At the HSE06-D3(BJ)//r2SCAN+rVV10 level, the reaction Hf(NMe2)4 → HfC8H24N4(H)* (in which the surface's O-H bond parts, with what it took from the surface in brackets; Hf(NMe2)4 = tetrakis(dimethylamido)hafnium) at a full inhibitor layer of FC6H4NH2 (bound by FC6H4NH2 + OH* → C6H5NF* + H2O; 3.3 per nm²), less one molecule per cell, on amorphous HfO2 with 6.7 OH per 100 Å² of surface (1.19 nm² supercell) (remark: not checked against measurements; one patch of a glass that a learned potential made) shows a final-state energy with products adsorbed, relative to reactants at infinite separation of -1.42 eV.